Calculated properties

monoclinic MnMoC (No. 14)
functional: PBEsol
bulk modulus K: 244 GPa

rhombohedral Fe₃CoO₆ (No. 146)
functional: r2SCAN
bulk modulus K: 216 GPa

BaCu (P63/mmc)
functional: r2SCAN
bulk modulus K: 18 GPa

orthorhombic GaCo₃Zr₃Si₂ (No. 62)
functional: r2SCAN
bulk modulus K: 149 GPa

LiCo3Fe7GeO16 (R3m)
functional: r2SCAN+U
bulk modulus K: 159 GPa

hexagonal ScFeO₃
functional: r2SCAN+U
bulk modulus K: 187 GPa

trigonal Mo₂TaC₂ (No. 164)
functional: r2SCAN
bulk modulus K: 310 GPa

orthorhombic Ba₃SbAs (No. 62)
functional: r2SCAN+rVV10
bulk modulus K: 28 GPa

tetragonal AlBe₈Mn₁₆Si₂₃ (No. 99)
functional: r2SCAN
bulk modulus K: 216 GPa

PtHg2 (P4/mmm)
functional: r2SCAN
bulk modulus K: 100 GPa

trigonal AlCo₂Si₂ (No. 164)
functional: r2SCAN
bulk modulus K: 197 GPa

trigonal MnCu₈La₈O₁₇ (No. 156)
functional: r2SCAN+U
bulk modulus K: 105 GPa